Computed values

Zr2ScRhCu2Al3 (Amm2, #38) by r2SCAN+rVV10 (remark: doubtful: it includes the strain energy of another functional's geometry) → formation energy referenced to the P-62m phases of Zr3RhCu2Al3 and Sc3RhCu2Al3 2.968 meV per atom
ZrSc2RhCu2Al3 (Amm2, #38) by BLYP (remark: doubtful: it includes the strain energy of another functional's geometry) → formation energy referenced to the P-62m phases of Zr3RhCu2Al3 and Sc3RhCu2Al3 10.67 meV per atom